Calculated properties

Mo$_{3}$TaSeS$_{5}$Te$_{2}$ in Cm, no. 8 by HSE06+D3(BJ) → calculated VBM–CBM gap 0.00 eV